Task: estimate the r2SCAN with spin–orbit coupling result for holes in Ba3SrMg4F16 in Cm (remark: The holes are so heavy that they may hop rather than move in bands, which the calculation assumes).
Answer: thermoelectric power (TEP) at 900 K with doping of 1e+18 per cubic centimetre 838 μV/K, thermoelectric power (TEP) at 900 K with doping of 1e+19 per cubic centimetre 640 μV/K, thermoelectric power (TEP) at 900 K with doping of 1e+20 per cubic centimetre 442 μV/K and thermoelectric power (TEP) at 900 K with doping of 1e+21 per cubic centimetre 247 μV/K

Q: What does HSE06 with spin–orbit coupling give for CB electrons in tetragonal ZnAl2Te4 in I-4?
A: The thermoelectric power (TEP) at 900 K with doping of 1e+18 per cubic centimetre is -644 μV/K, the thermoelectric power (TEP) at 900 K with doping of 1e+19 per cubic centimetre is -448 μV/K, the thermoelectric power (TEP) at 900 K with doping of 1e+20 per cubic centimetre is -263 μV/K and the thermoelectric power (TEP) at 900 K with doping of 1e+21 per cubic centimetre is -121 μV/K.

Task: estimate the HSE06 with spin–orbit coupling result for CB electrons in orthorhombic PtGeS in Pca21.
Answer: thermoelectric power (TEP) at 900 K with doping of 1e+18 per cubic centimetre -608 μV/K, thermoelectric power (TEP) at 900 K with doping of 1e+19 per cubic centimetre -412 μV/K, thermoelectric power (TEP) at 900 K with doping of 1e+20 per cubic centimetre -229 μV/K and thermoelectric power (TEP) at 900 K with doping of 1e+21 per cubic centimetre -106 μV/K

Q: What does HSE06 with spin–orbit coupling give for CB electrons in ilmenite-type TiSnO3 in R-3?
A: The thermoelectric power (TEP) at 900 K with doping of 1e+18 per cubic centimetre is -816 μV/K, the thermoelectric power (TEP) at 900 K with doping of 1e+19 per cubic centimetre is -617 μV/K, the thermoelectric power (TEP) at 900 K with doping of 1e+20 per cubic centimetre is -419 μV/K and the thermoelectric power (TEP) at 900 K with doping of 1e+21 per cubic centimetre is -219 μV/K.

Task: estimate the HSE06 with spin–orbit coupling result for CB electrons in monoclinic Zn2TiF8 in C2/m (remark: The electrons are so heavy that they may hop rather than move in bands, which the calculation assumes).
Answer: thermoelectric power (TEP) at 900 K with doping of 1e+18 per cubic centimetre -841 μV/K, thermoelectric power (TEP) at 900 K with doping of 1e+19 per cubic centimetre -642 μV/K, thermoelectric power (TEP) at 900 K with doping of 1e+20 per cubic centimetre -444 μV/K and thermoelectric power (TEP) at 900 K with doping of 1e+21 per cubic centimetre -246 μV/K

Q: What does HSE06 with spin–orbit coupling give for free holes in rhombohedral La2O3 in R-3c?
A: The thermoelectric power (TEP) at 900 K with doping of 1e+18 per cubic centimetre is 834 μV/K, the thermoelectric power (TEP) at 900 K with doping of 1e+19 per cubic centimetre is 635 μV/K, the thermoelectric power (TEP) at 900 K with doping of 1e+20 per cubic centimetre is 437 μV/K and the thermoelectric power (TEP) at 900 K with doping of 1e+21 per cubic centimetre is 239 μV/K.

Task: estimate the r2SCAN with spin–orbit coupling result for free holes in diamond (C).
Answer: thermoelectric power (TEP) at 900 K with doping of 1e+18 per cubic centimetre 667 μV/K, thermoelectric power (TEP) at 900 K with doping of 1e+19 per cubic centimetre 469 μV/K, thermoelectric power (TEP) at 900 K with doping of 1e+20 per cubic centimetre 274 μV/K and thermoelectric power (TEP) at 900 K with doping of 1e+21 per cubic centimetre 106 μV/K

Task: estimate the HSE06 with spin–orbit coupling result for CB electrons in monoclinic BaPd2S4 in P21/m.
Answer: thermoelectric power (TEP) at 900 K with doping of 1e+18 per cubic centimetre -625 μV/K, thermoelectric power (TEP) at 900 K with doping of 1e+19 per cubic centimetre -427 μV/K, thermoelectric power (TEP) at 900 K with doping of 1e+20 per cubic centimetre -235 μV/K and thermoelectric power (TEP) at 900 K with doping of 1e+21 per cubic centimetre -82 μV/K

Q: What does r2SCAN with spin–orbit coupling give for electrons in X2-Lu2SiO5 in C2/c?
A: The thermoelectric power (TEP) at 900 K with doping of 1e+18 per cubic centimetre is -541 μV/K, the thermoelectric power (TEP) at 900 K with doping of 1e+19 per cubic centimetre is -345 μV/K and the thermoelectric power (TEP) at 900 K with doping of 1e+20 per cubic centimetre is -162 μV/K.

Task: estimate the r2SCAN with spin–orbit coupling result for CB electrons in triclinic C4H6ClLiO6 in P-1 (remark: The electrons are so heavy that they may hop rather than move in bands, which the calculation assumes).
Answer: thermoelectric power (TEP) at 900 K with doping of 1e+18 per cubic centimetre -792 μV/K, thermoelectric power (TEP) at 900 K with doping of 1e+19 per cubic centimetre -593 μV/K, thermoelectric power (TEP) at 900 K with doping of 1e+20 per cubic centimetre -394 μV/K and thermoelectric power (TEP) at 900 K with doping of 1e+21 per cubic centimetre -191 μV/K

Task: estimate the r2SCAN with spin–orbit coupling result for CB electrons in monoclinic TmP5 in P21/m (remark: The undoped crystal's own electrons and holes change the coefficient by 10 μV/K or more up to 10¹⁹ per cm³ at 600 K and up to 10¹⁹ at 900 K, and the second set's often at heavier doping and lower temperature too. Those values hang on the gap, and on giving electrons and holes the same relaxation time. r2SCAN usually makes a gap too narrow. In the DFT code and without spin-orbit coupling, HSE06 gives these bands a gap of 0.69 eV).
Answer: thermoelectric power (TEP) at 900 K with doping of 1e+18 per cubic centimetre -129 μV/K, thermoelectric power (TEP) at 900 K with doping of 1e+19 per cubic centimetre -203 μV/K, thermoelectric power (TEP) at 900 K with doping of 1e+20 per cubic centimetre -185 μV/K and thermoelectric power (TEP) at 900 K with doping of 1e+21 per cubic centimetre -64 μV/K

Task: estimate the HSE06 with spin–orbit coupling result for electrons in beta-RuP4 in P-1.
Answer: thermoelectric power (TEP) at 900 K with doping of 1e+18 per cubic centimetre -727 μV/K, thermoelectric power (TEP) at 900 K with doping of 1e+19 per cubic centimetre -529 μV/K, thermoelectric power (TEP) at 900 K with doping of 1e+20 per cubic centimetre -335 μV/K and thermoelectric power (TEP) at 900 K with doping of 1e+21 per cubic centimetre -159 μV/K

Task: estimate the HSE06 with spin–orbit coupling result for CB electrons in monoclinic SrMgP2O7 in P21/c.
Answer: thermoelectric power (TEP) at 900 K with doping of 1e+18 per cubic centimetre -542 μV/K, thermoelectric power (TEP) at 900 K with doping of 1e+19 per cubic centimetre -345 μV/K and thermoelectric power (TEP) at 900 K with doping of 1e+20 per cubic centimetre -161 μV/K

Task: estimate the r2SCAN with spin–orbit coupling result for CB electrons in hexagonal KAuTe in P63/mmc (remark: The undoped crystal's own electrons and holes change the coefficient by 10 μV/K or more up to 10¹⁹ per cm³ at 300 K, up to 10¹⁹ at 600 K and up to 10²⁰ at 900 K, and the second set's often at heavier doping and lower temperature too. Those values hang on the overlap, and on giving electrons and holes the same relaxation time. r2SCAN can close a real gap).
Answer: thermoelectric power (TEP) at 900 K with doping of 1e+18 per cubic centimetre -61 μV/K, thermoelectric power (TEP) at 900 K with doping of 1e+19 per cubic centimetre -66 μV/K and thermoelectric power (TEP) at 900 K with doping of 1e+20 per cubic centimetre -72 μV/K

Q: What does r2SCAN with spin–orbit coupling give for CB electrons in monoclinic MgZr4O9 in C2/m?
A: The thermoelectric power (TEP) at 900 K with doping of 1e+18 per cubic centimetre is -691 μV/K, the thermoelectric power (TEP) at 900 K with doping of 1e+19 per cubic centimetre is -493 μV/K, the thermoelectric power (TEP) at 900 K with doping of 1e+20 per cubic centimetre is -295 μV/K and the thermoelectric power (TEP) at 900 K with doping of 1e+21 per cubic centimetre is -103 μV/K.

Task: estimate the r2SCAN with spin–orbit coupling result for holes in TeO2 in Ima2.
Answer: thermoelectric power (TEP) at 900 K with doping of 1e+18 per cubic centimetre 791 μV/K, thermoelectric power (TEP) at 900 K with doping of 1e+19 per cubic centimetre 593 μV/K, thermoelectric power (TEP) at 900 K with doping of 1e+20 per cubic centimetre 395 μV/K and thermoelectric power (TEP) at 900 K with doping of 1e+21 per cubic centimetre 198 μV/K